First-principles data

With rVV10, we obtain for ZrVS4 in P2/m a net magnetic moment μ of 0.17 μ_B/atom.
Calculations on InVF3 in Pm-3m with r²SCAN yield an atomic volume of 14.6 Å^3/atom.
With HISS, we obtain for Au3Mn2Mg in P4/mmm (remark: not the ground state) a computed Eg of 0.00 eV.
With MACE-MPA-0 (machine-learned potential), we obtain for Ag3ScAs2O8 in C2/m (+2% [010] uniaxial strain) a strain energy of 1.505 meV/atom and a tension-positive uniaxial stress of 1.732 GPa.
Calculations on Cd2AgCuBa2S5 in Cm (biaxially strained by +2.25% in the (001) plane) with evGW0@PBEsol yield a computed lowest direct band-gap energy E_dir of 1.650 eV.
With r2SCAN+D3(BJ), we obtain for CuO in Pnma a density of electronic states g(E) within roughly 0.4 eV on either side of the Fermi level of 0.561 states/eV per atom and a highest Γ-point phonon frequency of the simulation cell of 577.6 cm-1.
With r2SCAN+D3(BJ), we obtain for ZrTe in P4/nmm (biaxially strained by -2.4% in the (001) plane) a computed Eg of 0.00 eV.
With r2SCAN+rVV10, we obtain for CrCdF6 in R-3 a formation energy of -2.68 eV/atom.
Calculations on CoMn2Ge in F-43m with PBEsol (remark: doubtful) yield an atomic volume of 11.3 Å^3/atom.
Calculations on La4AsPI4 in C2/m with HSE06+D3(BJ) yield an atomic volume of 33.7 Å^3/atom.
Calculations on HgCu2GeS3Te in Cm with HSE12s yield an average electron effective mass of 0.14 m₀.
With r²SCAN, we obtain for VTaC in Cm a formation energy of -0.58 eV/atom.
With PET-OMat-S (machine-learned potential), we obtain for Nb2Ca3O8 in C2/m an atomic volume of 15.3 Å^3/atom.
With PBEsol, we obtain for KSr3Zn2 in P4mm an atomic volume of 37.4 Å^3/atom.
With r²SCAN, we obtain for AlMo in Fd-3m a density of electronic states g(E) within roughly 0.2 eV on either side of the Fermi level of 0.246 states/eV per atom, an intraband plasma frequency ωp (isotropic average) of 3.441 eV and a ⟨ρλ⟩ (orientational average) of 23.85 10⁻¹⁶ Ω m².
Calculations on VAu4 in I4/mmm (-1.5% biaxial strain in the (001) plane) with optB88-vdW yield a computed Eg of 0.00 eV.